Calculations on Zr on Bi's site in Bi3InSn2Se8 (space group C2/m) (site 2a at 0 0 0, in the growth that favours it most) with r2SCAN+rVV10 with HSE06 band edges yield a ΔE_f(q = +1) with the Fermi energy at the VBM of -0.06 eV and a ΔE_f(q = 0) with the Fermi energy at the VBM of 0.59 eV.
Calculations on the point defect Cl_O in pucherite (bismuth vanadate) (site 8d at 0.15 0.31 0.04, in the growth that favours it most) with r2SCAN with HSE06 band edges yield a ΔE_f(q = +1) with the Fermi energy at the VBM of -1.25 eV and a ΔE_f(q = 0) with the Fermi energy at the VBM of 1.31 eV.
With r2SCAN with HSE06 band edges, we obtain for the point defect V_Ti in tetragonal lead titanate (in the growth that favours it most) a ΔE_f(q = +1) with the Fermi energy at the VBM of 4.68 eV, a ΔE_f(q = 0) with the Fermi energy at the VBM of 4.91 eV, a ΔE_f(q = -1) with the Fermi energy at the VBM of 5.31 eV and a ΔE_f(q = -4) with the Fermi energy at the VBM of 6.97 eV.
Calculations on the point defect N_In in ordered In₀.₇₅Al₀.₂₅N (space group Cm, No. 8) (site 2a at 0 0 0, in equilibrium with the phases into which the crystal would decompose) with r2SCAN with HSE06 band edges (remark: further charges may be stable) yield a ΔE_f(q = +2) with the Fermi energy at the VBM of 3.40 eV.